First-principles data

formula; symmetry; system; method; remark; smallest-magnitude principal value of the ⁸⁷Sr hyperfine tensor [MHz]; ⁸⁷Sr A-tensor principal component (second largest in magnitude) [MHz]; largest-magnitude principal value of the ⁸⁷Sr hyperfine tensor [MHz]
monoclinic HfO2; P21/c; Nb on Hf's site next to Sr on Hf's site, charge -2, spin 1/2, about C1 symmetry, nucleus: Sr with 7 O at 2.29 to 2.47 Å, part of the defect, 3.31 Å from the atom with the most spin; HSE; the isotropic part lacks core polarization; -0.03; -0.05; -0.35